| Crystal | Space group | Case | Theory | Remark | Result |
|---|---|---|---|---|---|
| the first transition state in the aqueous cleavage of the Si-Ge bond of Si(OSiH3)3-GeH3 (a cluster model of SiGe under its native oxide) by F⁻ | - | 3 further explicit waters, etchant at 1 mol/L, associative path; at this point: Si-F forms | B3LYP-D4/C-PCM | - | Si–Ge distance to the leaving group 2.369 angstrom; magnitude of the imaginary vibrational frequency 81 cm^-1; incipient Si–F bond length 2.284 angstrom; entering group–reaction centre–leaving group angle 77 ° |
| the gas-phase dissociation SnH2(NCMe) → SnH2 + MeCN | - | NCMe: acetonitrile | r2SCAN-D4//ωB97X-D3(BJ) | not checked against measurements | bond dissociation energy at 0 K 0.68 eV |
| surface dissociation step AlClI* + * → AlI* + Cl* on Al/Rh-terminated RhAl(110) | - | - | harmonic transition-state theory on optB88-vdW//rev-vdW-DF2 | the same calculation in rev-vdW-DF2 missed its lab check on barriers; a lower path, on which other bonds change too, may exist | log10 of the reverse rate constant in s⁻¹ at 300 °C, per site at unit coverages 9.1 |
| 2×1-reconstructed Si(100) slab with both atoms of every dimer singly H-terminated | - | C atom (in C4H9O; bonded to 2 H and 2 C; one of 2 alike) of reacted butanal (turned into C4H9O (with H from the slab, on Si)), adsorption density 0.85 nm⁻² | r2SCAN on r2SCAN+rVV10 geometries | other products may be lower | ground-state QTAIM charge of C 0.03 e; atoms-in-molecules (AIM) charge on C with the core vacancy present and its charge counted -1.08 e; screening electrons gained by the adsorbate with the core hole (Bader count, which overstates charge transfer) 0.10; highest minus lowest initial-state C 1s core-level shift (CLS) among like atoms 0.11 eV |
| GeO2 in the amorphous state | - | reaction Ge-O + H2O → Ge-OH + H-O of one molecule with one Ge-O bond, at one 1.77 Å bond selected for low transition-state and product energies, attacked Ge coordinated by 4 O, leaving O by 2 Ge, Ge–O–Ge angle 114° | PBE0-D3(BJ) on r2SCAN+rVV10 geometries | not checked against measurements; a learned potential made the glass | energy of the unreacted molecule adjacent to the bond vs. the isolated molecule and guest-free glass -0.43 eV |
| N_O in amorphous In-Ga-Zn-O (In:Ga:Zn = 3:1:2) | - | 3-fold O site, pre-defect bonds to In of 2.07/2.13/2.15 Å | HISS | a learned potential made the glass; not checked against measurements, and a related check on crystals missed; a single hole may be bound too weakly; one site in one model; includes a lasting rearrangement of the glass | E_c − ε(1+/0) 1.26 eV; ε(1+/0) − E_v 1.96 eV |
| C_i (intralayer) in free-standing monolayer 1T-PtSe2 | - | - | HSE06 | the same atoms are lower as another defect; a hybrid suits the metal reservoir poorly; not checked against measurements | formation energy when neutral (from graphite) 4.04 eV |
| the gas-phase dissociation HfCl4(PMe3) → HfCl3(PMe3) + Cl | - | - | ωB97M-V//ωB97X-D3(BJ) | not checked against measurements | bond dissociation energy at 0 K 5.09 eV |
| the aqueous conversion of [VO2(C3H4O4)(H2O)3]⁺ (distorted octahedral, singlet, ligand bound by 1 carboxyl O, protonated at carboxyl O ×2) to [VO(C3H4O4)(OH)2(H2O)2]⁺ (octahedral, singlet, ligand bound by 1 carboxyl O, protonated at carboxyl O ×2) | - | balanced by liquid water; ligand, in any protonation state: malonate | LC-ωPBE-D3(BJ)/SMD//B3LYP-D4 with no outer waters | not checked against measurements | standard Gibbs free energy change at 25 °C 10.5 kJ mol⁻¹ |
| gas-phase dissociative electron attachment e⁻ + GaMe2(iPr) → GaMe(iPr)⁻ + CH3 | - | - | PBE0-D3(BJ)//ωB97X-D3(BJ) | not checked against measurements | minimum energy thermochemically required for the reaction at 0 K 2.13 eV |
| amorphous indium gallium zinc oxide (In:Ga:Zn = 1:4:1 in atomic ratio) with interstitial hydrogen | - | 174-atom supercell, sample 7 | r2SCAN + transition-state theory | a learned potential made the glass; not checked against measurements | hydrogen/deuterium diffusion coefficient ratio, D_H/D_D, at 100 °C 1.5; hydrogen/deuterium diffusion coefficient ratio, D_H/D_D, at 200 °C 1.5; hydrogen/deuterium diffusion coefficient ratio, D_H/D_D, at 300 °C 1.5; hydrogen/deuterium diffusion coefficient ratio, D_H/D_D, at 400 °C 1.5 |
| gas-phase reaction HN(CH3)2 → CH3NCH2 + H2 | - | - | PBE0-D3(BJ) | not checked against measurements | reaction enthalpy at 298 K 115.2 kJ mol⁻¹; ΔS at 298 K and 1 bar 119 J/(mol K) |
| bare Ru(0001) | - | reaction Hf(NMe2)4 → C8H23HfN4* + H* (by C-H scission; Hf(NMe2)4 = tetrakis(dimethylamido)hafnium) at a full inhibitor layer of CF3COOH (bound by CF3COOH → C2O2F3* + ½ H2; 6.3 per nm²), less one molecule per cell,, 1.57 nm² cell, gas at 10 Pa | transition-state theory on optB88-vdW//r2SCAN+rVV10 | not checked against measurements; assumes that the H is carried off; the adsorbed precursor is ionized, so this holds only at about one per cell; with estimated vibrations | log10 of net reaction events per site per second at 150 °C, disregarding competing reactions -6.8; log10 of net reaction events per site per second at 250 °C, disregarding competing reactions -6.8; log10 of net reaction events per site per second at 350 °C, disregarding competing reactions -6.8 |
| CH3C(O)CHC(CH2)O* → CH3CCHC(CH2)O* + O* on Mo(321) | - | - | r2SCAN+rVV10//rev-vdW-DF2 | not checked against measurements | Δ_rE for separately adsorbed species -1.37 eV |
| barium aluminum silicide (BaAl2Si2) | Pnma, No. 62 | r2SCAN-optimized geometry with lattice parameters b < a < c | PBEsol + Boltzmann transport with a constant relaxation time | the same calculation in r2SCAN missed its lab check on Hall coefficients for a constant mean free path; the mean Hall coefficient's sign depends on the scattering that is assumed; so anisotropic that a polycrystal's value can lie far from the mean | ordinary Hall coefficient for B ∥ a and ω_cτ ≪ 1 at 295 K (R_H < 0 for electrons) -17.1 ×10⁻¹⁰ m³/C; ordinary Hall effect (OHE) coefficient in a weak b-axis magnetic field at 295 K (negative for electrons) 15.9 ×10⁻¹⁰ m³/C; ordinary weak-field Hall coefficient at 295 K with the field along the c axis (negative for electron-like carriers) -3.33 ×10⁻¹⁰ m³/C; direction-averaged ordinary low-field Hall coefficient R_H at 295 K (negative for electrons) -1.53 ×10⁻¹⁰ m³/C |
| nickel silicide (NiSi2) | Fm-3m, No. 225 | nitrogen atoms inserted at random interstitial positions, defect-to-lattice-site ratio 2.9:100, frozen ions, orientationally averaged | r2SCAN + Kubo-Greenwood on PBEsol geometries | not checked against measurements | residual resistivity ρ_0 54.8 μΩ-cm; residual resistivity per unit defect concentration 19 μΩ cm per % of sites |
| reaction Rh(EtCp)(CO)2(g) + 5/4 O2(g) → Rh(s) + cyclo[C(CHCH3)CHCHCHCH](g) + 2 CO2(g) + 1/2 H2O(g) | - | - | ωB97M-V with measured sublimation enthalpies | this method missed its lab check | enthalpy of reaction at 298 K -5.57 eV |
| gas-phase reaction LaCp3(PH3) → LaCp3 + PH3 | - | - | r2SCAN-D4//PBE0-D3(BJ) | not checked against measurements | bond dissociation enthalpy (BDE) at 298 K 48.0 kJ mol⁻¹ |
| a-InGaZnO4 obtained at a quenching rate of 3 K ps⁻¹ | - | O atom (bonded to 1 In, 1 Ga and 2 Zn; 3.62 Å from the defect) at interstitial H (charge +1; as a hydroxyl; nearest metals Zn at 2.4 Å, Zn at 2.5 Å, In at 2.6 Å, In at 2.8 Å and Ga at 3.3 Å) | r2SCAN | not checked against measurements; a learned potential made the glass; without the cell's charged background, about 0.2 eV higher per unit of positive charge; with the core hole its sign may differ | initial-state O 1s binding energy relative to the average for oxygen in the defect-free film 0.41 eV; O 1s BE shift (initial state only, same atom, defective minus pristine) 0.04 eV |
| SrTiO3 (perovskite, 4 f.u.) with 1 Al-for-Ti and 1 Nb-for-Ti substitutions | - | minimum-energy configuration among those examined, no residual stress, sp. gr. P4/m | r2SCAN+rVV10 | not checked against measurements | fraction of O character at the top of the valence band 0.97; fractional contribution of titanium to the conduction band edge 0.57; fractional contribution of niobium to the conduction band edge 0.39 |
| InP (space group F-43m) doped with 6.1×10²⁰ cm⁻³ Se occupying 3.12% of the P sublattice | - | neutral dopants in a periodic supercell, lattice constants fixed at the undoped r2SCAN+rVV10 values, without SOC | HSE06 on r2SCAN geometries | this method missed its lab check; the sampled k-points may miss some valleys | blue shift of the absorption edge of the undoped host at the same electron concentration in jellium 1.061 eV; conductivity effective mass of the undoped host with an equal electron concentration in jellium 0.266 m_0; unscreened free-carrier plasma energy of the undoped crystal with as many electrons and a uniform neutralising background 1.78 eV |
| a-SiO2 (4.1 OH/nm²) | - | etch step (*O)3SiF + CH2F2(g) → (*O)2SiF2 + *OCH2F (CH2F2 breaking the Si-O back bond), reacting Si: initial d(Si-F) = 1.58 Å, d(Si-O) = 1.60, 1.61, 1.63 Å, 1.63 Å bond broken, 1.45 nm² supercell | transition-state theory on HSE06-D3(BJ)//r2SCAN+rVV10 | r2SCAN+rVV10 missed its lab check on barriers; a lower path may exist; one patch of a glass that a learned potential made; one site of one small amorphous model; the reference surface relaxed to a lower form; the surface is metastable, as it has a lower form | log₁₀ of the barrier-crossing rate (s⁻¹ per free site) from the gas phase at 25 °C and 1 Torr -39.2; log₁₀ of the barrier-crossing rate (s⁻¹ per free site) from the gas phase at 250 °C and 1 Torr -21.5; log₁₀ of the barrier-crossing rate (s⁻¹ per free site) from the gas phase at 600 °C and 1 Torr -11.8; log₁₀[k(25 °C)/s⁻¹] for reaction from the adsorbed complex -34.1; log₁₀[k(250 °C)/s⁻¹] for reaction from the adsorbed complex -14.3; log₁₀[k(600 °C)/s⁻¹] for reaction from the adsorbed complex -3.7 |
| gas-phase reaction Zn(OEt)2 + HF → ZnF(OEt) + EtOH | - | - | CCSD(T)//PBE0-D3(BJ) | not checked against measurements; the saddle lies below the separated products; the reactants first form a complex; the barrier from the reactants' complex may be much higher | ΔH‡ (298 K), one step, relative to separated reactants -49.8 kJ mol⁻¹ |
| reaction Ir(cod)* + O* → Ir(cyclo[CCH2CH2CHCHCH2CH2CH])* + OH* on Ir(111) | - | cod: 1,5-cyclooctadiene | harmonic transition-state theory on optB88-vdW//rev-vdW-DF2 | the same calculation in rev-vdW-DF2 missed its lab check on barriers | base-10 logarithm of the per-site forward rate constant in s⁻¹ at 200 °C and unit coverages -0.9; base-10 logarithm of the per-site forward rate constant in s⁻¹ at 300 °C and unit coverages 1.6; base-10 logarithm of the per-site forward rate constant in s⁻¹ at 400 °C and unit coverages 3.3; log10 of the reverse rate constant in s⁻¹ at 300 °C, per site at unit coverages 3.9 |
| SiO2 on Si0.75Ge0.25(001) strained to Si | - | Si dangling bond (backed by two Si and one Ge, a centre of the Pb family) near the interface, 0.9 Å into the Si0.75Ge0.25 from interface 1, total charge 0, reaction: Si-Cl + H2O → Si-OH + HCl | HISS | one path at one site in one model; not checked against measurements | activation barrier in the forward direction 0.72 eV; activation energy for the reverse reaction, E_a,r 0.27 eV; total-energy change from initial to final state 0.45 eV |
| H-covered Si(001)-(2×1) whose reaction site has one P atom directly underneath | - | reaction BH3(g) + H* → BH2* + H2(g) (exchange with a surface group; the two bonds swap partners) at a surface Si atom, slab model with a 2.36 nm² lateral cell | r2SCAN+rVV10 | not checked against measurements; a state may be no true minimum | reaction energy excluding product desorption (separated reactants to adsorbed products) -0.29 eV; E_des (product) 0.02 eV |
| amorphous In-Ga-Zn oxide (In:Ga:Zn = 1:3:6) | - | O atom (bonded to 1 In, 1 Ga and 2 Zn at 1.91 to 2.20 Å), defect-free, quenched sample 1 | LAK on r2SCAN geometries | such values missed their lab check; a learned potential made the glass | nuclear quadrupole coupling constant C_Q of ¹⁷O 1.71 MHz |
| t-ZrO2 (101) slab in vacuum (P42/nmc, 6 cation layers) | - | Miller indices based on a 3.6 × 3.6 × 5.2 Å unit cell, unpassivated, 2 Y_Zr + 1 V_O per 45 Å² cell, Y in the first subsurface cation layer | r2SCAN on r2SCAN+rVV10 geometries | not checked against measurements | dopant solution energy (bixbyite Y2O3 consumed, monoclinic ZrO2 formed) -0.564 eV per Y; dopant-induced shift in the vacuum-level step ΔE_vac (dopant side minus far side) -1.03 eV |
| zinc-blende InP | F-43m, No. 216 | Ni atom occupying an In lattice site | r2SCAN+rVV10 | - | d_min(Ni–P), q = 0 2.27 angstrom; nickel displacement from the lattice site in the 0 charge state 0.06 angstrom; d_min(Ni–P), q = -1 2.29 angstrom; nickel displacement from the lattice site in the -1 charge state 0.09 angstrom |
| fluorinated (10-10)-oriented wurtzite ZnO, fluorine areal density 11.9×10¹⁴ cm⁻² | - | ligand transfer F* + B(CH3)3 → CH3* + BF(CH3)2, which hands CH3 to a top Zn atom (originally bonded to 4 F and 1 O), periodic surface cell, 1.34 nm² in area | HSE06-D3(BJ)//r2SCAN+rVV10 | not checked against measurements; the surface is metastable, as it has a lower form | energy of adsorption before the reaction step (negative if bound) -0.41 eV; reaction energy ΔE = E(separated products) − E(separated reactants) -0.05 eV; E(adsorbed products) − E(separated reactants) -0.53 eV; reaction energy of the product desorption step 0.48 eV; E_rxn for the most stable form of the surface found, isolated reactants to isolated products -0.11 eV |
| the gas-phase dissociative electron attachment e⁻ + NiCp(OH) → Ni(OH)⁻ + Cp | - | - | r2SCAN-D4//ωB97X-D3(BJ) | not checked against measurements; a ground state's spin is unsure | minimum energy thermochemically required for the reaction at 0 K 2.50 eV |
| adsorbed CN layer on the Si-terminated (210) surface of TiSi (lattice constants b < c < a) | - | slab area 0.97 × 10⁻¹⁴ cm² per cell | rev-vdW-DF2 | not checked against measurements; lies above a mixture of thinner and denser layers in rev-vdW-DF2 | mean energy of formation per adspecies at a surface density of 10.3 nm⁻², relative to CH4(g), NH3(g) and H2(g) 2.85 eV |